Computed values

Task: estimate the r²SCAN+rVV10 result for Sn2VS3Se3 (P3m1) (at 1 GPa).
Answer: volume 22.3 A^3/atom

Task: estimate the r²SCAN result for LaBiRuAlO6 (R3).
Answer: volume 11.7 A^3/atom

Task: estimate the PBEsol result for VPd (Pmma, no. 51).
Answer: volume 13.6 A^3/atom

Q: What does WC give for LiHfPtIn (F-43m, no. 216)?
A: The volume is 16.8 A^3/atom.

Q: What does r²SCAN give for ordered In0.25Ga0.75Sb (P3m1, no. 156)?
A: The volume is 30.4 A^3/atom.

Task: estimate the MS-B86bl result for Ti2AlN (R-3m).
Answer: volume 13.4 A^3/atom

Task: estimate the N12 result for Ga3P2Sb (I-4m2) (at 6 GPa).
Answer: volume 20.9 A^3/atom

Q: What does r²SCAN+rVV10 give for TlTeH (P-1, no. 2) (remark: doubtful: it relaxed to a cell whose proportions differ from the given one's by over 8%)?
A: The volume is 29.7 A^3/atom.

Task: estimate the PET-MAD-S 1.6 (machine-learned potential) result for Li2SiS3 (Imm2, no. 44).
Answer: volume 19.3 A^3/atom

Q: What does WC give for HfTi2C3 (P3m1, no. 156)?
A: The volume is 13.8 A^3/atom.

Q: What does r²SCAN give for MgCdSn2Sb4 (I-4)?
A: The volume is 34.9 A^3/atom.

Q: What does PET-MAD-S 1.6 (machine-learned potential) give for NaLiAgSb (F-43m, no. 216)?
A: The volume is 20.1 A^3/atom.